crystal & space group & theory & separation of the two highest valence bands in the VBM spin channel [eV] \\
\hline
monoclinic Cu1 F5 Mg1 & C2/c, monoclinic & r²SCAN & 0.00 \\